DFT results

amorphous HfSiAlOxNy (Hf:Si:Al = 71:20:9, O:N = 50:50) by r2SCAN+rVV10 (remark: a learned potential made the glass) → volumetric mass density 8.411 g cm⁻³, Young's modulus E 167 GPa, average cation coordination number 5.45, average bond distance 2.062 Å, formation energy relative to the pure elements -2.50 eV/atom
amorphous Ta0.52Hf0.3Au0.18 by r²SCAN (remark: a learned potential made the glass) → volumetric mass density 15.64 g cm⁻³, average number of nearest neighbors per atom 12.4, average bond distance 3.018 Å, formation energy relative to the pure elements 0.00424 eV/atom
amorphous HfZrSiOxNy (Hf:Zr:Si = 58:36:6, O:N = 50:50) by r2SCAN+rVV10 (remark: a learned potential made the glass) → volumetric mass density 8.089 g cm⁻³, Young's modulus E 163 GPa, average cation coordination number 5.83, average bond distance 2.134 Å, formation energy relative to the pure elements -2.63 eV/atom
amorphous Ti0.69Bi0.26La0.05O1.845 by r2SCAN+rVV10 (remark: a learned potential made the glass) → volumetric mass density 5.511 g cm⁻³, Young's modulus E 91.1 GPa, average cation coordination number 5.77, average bond distance 2.087 Å, formation energy relative to the pure elements -2.89 eV/atom
amorphous Si0.5K0.25Na0.15P0.1O1.45 by r2SCAN+rVV10 (remark: a learned potential made the glass) → volumetric mass density 2.334 g cm⁻³, Young's modulus E 34.5 GPa, average cation coordination number 4.84, average bond distance 2.159 Å, formation energy relative to the pure elements -2.72 eV/atom
amorphous Zr0.53Hf0.34P0.13 by r²SCAN (remark: a learned potential made the glass) → volumetric mass density 8.747 g cm⁻³, average number of nearest neighbors per atom 12.0, average bond distance 3.124 Å, formation energy relative to the pure elements -0.288 eV/atom
amorphous W0.45Ta0.1Mo0.05B0.4 by r²SCAN (remark: a learned potential made the glass) → volumetric mass density 14.85 g cm⁻³, average number of nearest neighbors per atom 11.3, average bond distance 2.596 Å, formation energy relative to the pure elements -0.0512 eV/atom
amorphous Ta0.52Ba0.3Te0.18O1.96 by r2SCAN+rVV10 (remark: a learned potential made the glass) → volumetric mass density 6.602 g cm⁻³, Young's modulus E 53.0 GPa, average cation coordination number 6.17, average bond distance 2.306 Å, formation energy relative to the pure elements -2.81 eV/atom